Simulation summary

| Compound | Symmetry | Case | Functional | E<sub>vac</sub> − E<sub>F</sub> [eV] |
|---|---|---|---|---|
| SrPt2CuGa | I-4m2 | (100) surface, 4.2 Å film | r2SCAN+SOC | 3.84 |
| CsCoF3 | P63/mmc | (11-20) surface, 9.3 Å film | DFT-PBEsol | 4.16 |